First-principles data

Crystal  Space group  System  Method  Remark  Result
AlB2-type B₂Hf  P6/mmm  crystal structure from r2SCAN  r2SCAN + Boltzmann transport with a constant mean free path  not checked against measurements  [ρ(B) − ρ(0)]/ρ(0) (orbital, B ⊥ J, mean of three axes, Bλ = 100 T nm) 1.8 %; [ρ(B) − ρ(0)]/ρ(0) (orbital, B ⊥ J, mean of three axes, Bλ = 1000 T nm) 74 %; longitudinal orbital MR (three-axis average, field × mean free path = 100 T nm) 1.5 %; longitudinal orbital MR (three-axis average, field × mean free path = 1000 T nm) 43 %
the reaction C2H4* + O* → CH2CH* + OH* on Rh(111)  -  -  harmonic transition-state theory on optB88-vdW//rev-vdW-DF2  the same calculation in rev-vdW-DF2 missed its lab check on barriers  log₁₀(k_1/s⁻¹), forward step, per site with θ = 1 for each adsorbed reactant, T = 200 °C -1.8; log₁₀(k_1/s⁻¹), forward step, per site with θ = 1 for each adsorbed reactant, T = 300 °C 0.7; log₁₀(k_1/s⁻¹), forward step, per site with θ = 1 for each adsorbed reactant, T = 400 °C 2.5; log₁₀(k_−1/s⁻¹), reverse step, per site with θ = 1 for each reacting adsorbate, T = 300 °C 3.4
the reaction CH3N(C)CH2CNCH* → CH3N(C)CH2CNC* + H* on Ni(111)  -  -  harmonic transition-state theory on r2SCAN+rVV10//rev-vdW-DF2  the same calculation in rev-vdW-DF2 missed its lab check on barriers  log10 of the rate constant of the forward reaction in s⁻¹ at 200 °C 8.7; log10 of the rate constant of the forward reaction in s⁻¹ at 300 °C 9.5; log10 of the rate constant of the forward reaction in s⁻¹ at 400 °C 10.0; log₁₀(k_−1/s⁻¹), reverse step, per site with θ = 1 for each reacting adsorbate, T = 300 °C 7.3
bare W(110)  -  reaction [C4H11O3Si]H* + HfCl4 → [C4H11O3Si]HfCl3* + HCl at a full inhibitor layer of butyltrihydroxysilane (bound by Si(nBu)(OH)3 → SiC4H11O3* + ½ H2; 5.4 per nm²), 1.48 nm² cell  optB88-vdW//r2SCAN+rVV10  not checked against measurements; from a constrained structure, not a true saddle  E_TS relative to the separated reactants 1.32 eV; ΔE‡ (from the adsorbed state) 1.86 eV
reduced-density amorphous InGaZnO₄ (ρ = 5.24 g cm⁻³)  -  Zn atom (neighbours O at 1.91, 1.96, 1.97 and 2.17 Å; nearest metal Zn at 3.02 Å; 2.62 Å from the defect) at interstitial H (charge +1; as a hydroxyl; nearest metals Zn at 2.4 Å, In at 2.6 Å, Zn at 2.6 Å, Zn at 2.8 Å and In at 2.9 Å)  r2SCAN ΔSCF  not checked against measurements; a learned potential made the glass; without the cell's charged background, about 0.2 eV higher per unit of positive charge  core-electron binding energy shift ΔCEBE of Zn 2p from the Zn mean in the defect-free film 0.38 eV
an isolated pair of neutral Ga and Te atoms  -  lowest electronic state found, head-on collision, by centre-of-mass energy  scalar-relativistic MP2  not checked against measurements  internuclear separation at closest approach for E = 1 eV 1.847 Å; internuclear separation at closest approach for E = 3 eV 1.768 Å; internuclear separation at closest approach for E = 10 eV 1.604 Å; internuclear separation at closest approach for E = 30 eV 1.386 Å; internuclear separation at closest approach for E = 100 eV 1.118 Å; internuclear separation at closest approach for E = 300 eV 0.889 Å
gaseous ZnMe(OiPr)  -  name: isopropoxo(methyl)zinc  ωB97M-V//ωB97X-D3(BJ)  the ion is at best metastable  Zn(4s) character of the attached electron's orbital at the anion's equilibrium geometry 45 %; C(2p) character of the attached electron's orbital at the anion's equilibrium geometry 12 %; C(2s) character of the attached electron's orbital at the anion's equilibrium geometry 5 %; residual weight of the relaxed anion's extra-electron orbital after projecting out the occupied free-atom shells 32 %; RMS orbital radius of the additional electron in the relaxed negative ion 2.4 Å
gas-phase dissociative electron attachment e⁻ + Rh(allyl)(CO) → Rh(allyl)⁻ + CO  -  -  B2GP-PLYP-D3(BJ)//ωB97X-D3(BJ)  not checked against measurements  thermochemical threshold at 0 K 1.89 eV
surface reaction SiBr* + H* → HBr* + Si* on the Si-terminated tetragonal MoSi₂(112) surface  -  -  r2SCAN+rVV10//rev-vdW-DF2  the same calculation in rev-vdW-DF2 missed its lab check; the surface itself rearranges  activation energy relative to the separately adsorbed reactants 1.59 eV
rutile O₂Ti  -  Ag interstitial  G0W0 from r2SCAN + r2SCAN relaxation energies  a lower state may be missing; less sure for a partly filled d or f shell; a charge may not be stable; the host's gap is unsure; the guest may have taken a host atom's site; not converged with the cell's size; not checked against measurements  (3+/2+) thermodynamic transition level above the valence band edge 1.13 eV; (2+/+) thermodynamic transition level above the valence band edge 1.20 eV
gaseous Rh(EtCp)(C2H4)2⁺  -  doublet, cation of: (ethylcyclopentadienyl)bis(ethylene)rhodium  ωB97X-D3(BJ)  -  lowest Hirshfeld spin population on one ethylene ligand 0.08; highest Hirshfeld spin population on one ethylene ligand 0.09
reaction AuCl(C₂H₄)(g) + e⁻ → Au(C₂H₄)⁺(g) + Cl(g) + 2e⁻  -  -  B2GP-PLYP-D3(BJ)//ωB97X-D3(BJ)  not checked against measurements  thermochemical threshold at 0 K 11.24 eV
one Sn atom on free-standing pristine monolayer 1T-PtS2  -  at the transition state for passing through  r2SCAN+rVV10  -  vertical distance from the sheet midplane 0.78 Å; QTAIM charge of Sn 1.34 e; Hirshfeld magnetic moment of Sn 0.00 μ_B; total magnetic moment 0 μ_B; nearest-neighbour Sn–S distance 2.32 Å; nearest-neighbour Sn–Pt distance 2.50 Å
surface step Al(CH₃)₂Cl₂* + CoCl* → Al(CH₃)Cl₂* + Co(CH₃)Cl* on the Al/Co-terminated (110) face of CoAl  -  -  rev-vdW-DF2  further bonds break past the saddle  length of the breaking Al-C bond in the transition state 2.29 Å; d_TS(C-Co), forming bond 2.09 Å; imaginary frequency of the transition state (magnitude, rigid slab) 471 cm^-1; net Bader charge on the adsorbate in the activated complex -1.03 e; E_ZPE(TS) − E_ZPE(IS) -0.04 eV
O solute at the Ir(111)∥bcc-Ta(110) CSL interface  -  one impurity atom per 0.77 nm², near-coincidence match of 6:5 surface cells, in-plane rotation 19.5°, misfit accommodated by straining the tantalum 0.8% and -1.3%  RPBE  the same calculation in r2SCAN missed its lab check; an idealized interface, with no sites tried inside the Ta; the conductor would break within itself first  change in Griffith work of interfacial separation per solute atom (Rice-Wang, negative if embrittling), solute on the tantalum fracture surface -1.69 eV
rutile F₂Mg  P4₂/mnm  substitutional Ta on the Mg site  r2SCAN with HSE06 band edges  spin-orbit coupling matters here, and is left out; less sure for a partly filled d or f shell; an unsure finite-size correction; the host's gap may be too narrow  (3+/2+) thermodynamic transition level above the valence band edge 2.94 eV; (3+/2+) thermodynamic transition level below the conduction band edge 6.52 eV; (2+/+) thermodynamic transition level above the valence band edge 5.03 eV; (2+/+) thermodynamic transition level below the conduction band edge 4.44 eV